When interstitial B diffusion in titanium aluminide (TiAl) (P4/mmm) (parallel to [001], where diffusion is fastest) is calculated with PBEsol + harmonic transition-state theory on rescaled r2SCAN geometries and vibrations (remark: not checked against measurements; run without spin, though r2SCAN would give the crystal moments), the log10 of the diffusivity in m²/s (100 °C) is -34.2, the log10 of the diffusivity in m²/s (400 °C) is -21.2, the log10 of the diffusivity in m²/s (800 °C) is -15.2, the activation energy of diffusion (Arrhenius slope at 400 °C) is 2.15 eV and the log10 of the diffusion prefactor D0 in m²/s (400 °C) is -5.1.
We ran PBEsol + harmonic transition-state theory on rescaled r2SCAN geometries and vibrations on interstitial O diffusion in trinickel aluminide (Ni3Al) (Pm-3m) (remark: not checked against measurements; run without spin, though r2SCAN would give the crystal moments) and found that its log10 of the diffusivity in m²/s (100 °C) is -18.5, its log10 of the diffusivity in m²/s (400 °C) is -13.1, its log10 of the diffusivity in m²/s (800 °C) is -10.6, its activation energy of diffusion (Arrhenius slope at 400 °C) is 0.89 eV and its log10 of the diffusion prefactor D0 in m²/s (400 °C) is -6.4.
We ran PBEsol + harmonic transition-state theory on rescaled r2SCAN geometries and vibrations on N migration by the interstitial mechanism in Ru (P63/mmc) (in the fastest direction, along [001]) (remark: the same calculation in r2SCAN missed its lab check on diffusivities) and found that its log10 of the diffusivity in m²/s (100 °C) is -21.3, its log10 of the diffusivity in m²/s (400 °C) is -14.7, its log10 of the diffusivity in m²/s (800 °C) is -11.7, its activation energy of diffusion (Arrhenius slope at 400 °C) is 1.09 eV and its log10 of the diffusion prefactor D0 in m²/s (400 °C) is -6.5.
We ran r2SCAN + harmonic transition-state theory on interstitial B diffusion in aluminum (Al) (Fm-3m) (remark: this method missed its lab check on diffusivities) and found that its log10 of the diffusivity in m²/s (100 °C) is -19.7, its log10 of the diffusivity in m²/s (400 °C) is -13.4, its log10 of the diffusivity in m²/s (800 °C) is -10.5, its activation energy of diffusion (Arrhenius slope at 400 °C) is 1.05 eV and its log10 of the diffusion prefactor D0 in m²/s (400 °C) is -5.6.
When interstitial B diffusion in titanium disilicide (TiSi2) (Fddd) (minimum-D direction [001], a = shortest axis, c = longest axis) is calculated with RPBE + harmonic transition-state theory on rescaled r2SCAN geometries and vibrations (remark: not checked against measurements), the log10 of the diffusivity in m²/s (100 °C) is -30.7, the log10 of the diffusivity in m²/s (400 °C) is -19.7, the log10 of the diffusivity in m²/s (800 °C) is -14.6, the activation energy of diffusion (Arrhenius slope at 400 °C) is 1.83 eV and the log10 of the diffusion prefactor D0 in m²/s (400 °C) is -5.9.
When an excess hydrogen atom in a-Ti37Al27C36 (neglecting quantum-mechanical tunneling, mean for the set of cells) is calculated with PBEsol + harmonic transition-state theory on rescaled r2SCAN geometries and vibrations (remark: not checked against measurements; for H in metallic glasses such barriers are mostly above the measured ones; a learned potential made the glass; may be off by several orders of magnitude), the log10 of the diffusivity in m²/s (25 °C) is -22.0, the log10 of the diffusivity in m²/s (100 °C) is -18.8 and the log10 of the diffusivity in m²/s (400 °C) is -13.2.
When S migration by the interstitial mechanism in RuSi (Pm-3m) is calculated with r2SCAN + harmonic transition-state theory (remark: not checked against measurements; the small cell strains the interstitial, raising its energy; the small cell strains the saddle, raising its energy; most of the impurity would be trapped at vacancies, so a measured diffusivity would be lower), the log10 of the diffusivity in m²/s (100 °C) is -21.6, the log10 of the diffusivity in m²/s (400 °C) is -15.1, the log10 of the diffusivity in m²/s (800 °C) is -12.1, the activation energy of diffusion (Arrhenius slope at 400 °C) is 1.08 eV and the log10 of the diffusion prefactor D0 in m²/s (400 °C) is -7.0.
When interstitial N diffusion in copper dialuminide (CuAl2) (I4/mcm) (in the (001) plane, where transport is slowest) is calculated with PBEsol + harmonic transition-state theory on rescaled r2SCAN geometries and vibrations (remark: not checked against measurements), the log10 of the diffusivity in m²/s (100 °C) is -37.8, the log10 of the diffusivity in m²/s (400 °C) is -23.4, the log10 of the diffusivity in m²/s (800 °C) is -16.7, the activation energy of diffusion (Arrhenius slope at 400 °C) is 2.40 eV and the log10 of the diffusion prefactor D0 in m²/s (400 °C) is -5.4.
When an extra H atom in amorphous Ti42Si8N50 (mean over cells, no tunneling) is calculated with r2SCAN + harmonic transition-state theory (remark: not checked against measurements; the glass itself settled at a site, which makes this unsure; for H in metallic glasses such barriers are mostly above the measured ones; a learned potential made the glass; may be off by several orders of magnitude), the log10 of the diffusivity in m²/s (25 °C) is -37.4, the log10 of the diffusivity in m²/s (100 °C) is -31.1 and the log10 of the diffusivity in m²/s (400 °C) is -20.0.
We ran PBEsol + harmonic transition-state theory on rescaled r2SCAN geometries and vibrations on interstitial O diffusion in AlTi2C (P63/mmc) ([001] direction, where diffusivity is lowest) (remark: not checked against measurements; one saddle of the network is mostly a move of host atoms, with an assumed prefactor; reaching this path from the most stable site may cost more) and found that its log10 of the diffusivity in m²/s (100 °C) is -65.6, its log10 of the diffusivity in m²/s (400 °C) is -38.9, its log10 of the diffusivity in m²/s (800 °C) is -26.5, its activation energy of diffusion (Arrhenius slope at 400 °C) is 4.43 eV and its log10 of the diffusion prefactor D0 in m²/s (400 °C) is -5.7.
We ran PBEsol + harmonic transition-state theory on rescaled r2SCAN geometries and vibrations on O migration by the interstitial mechanism in WC (P-6m2) (in the fastest direction, along [001]) (remark: not checked against measurements; a lower path may have been missed; most of the impurity would be trapped at vacancies, so a measured diffusivity would be lower) and found that its log10 of the diffusivity in m²/s (100 °C) is -42.9, its log10 of the diffusivity in m²/s (400 °C) is -26.2, its log10 of the diffusivity in m²/s (800 °C) is -18.4, its activation energy of diffusion (Arrhenius slope at 400 °C) is 2.78 eV and its log10 of the diffusion prefactor D0 in m²/s (400 °C) is -5.3.
We ran r2SCAN + harmonic transition-state theory on an extra Cl atom in amorphous MoN (mean over cells, no tunneling) (remark: not checked against measurements; a site's energy may be too low, if the glass itself settled; a most stable site has a host atom moved to another place, and a lower one may have been missed; mostly host atoms move at a saddle, so the prefactor is poor; the glass itself settled at a site, which makes this unsure; leaves out a cell with no converged saddle; for H in metallic glasses such barriers are mostly above the measured ones; a learned potential made the glass; may be off by several orders of magnitude) and found that its log10 of the diffusivity in m²/s (25 °C) is -87.2, its log10 of the diffusivity in m²/s (100 °C) is -71.2 and its log10 of the diffusivity in m²/s (400 °C) is -42.8.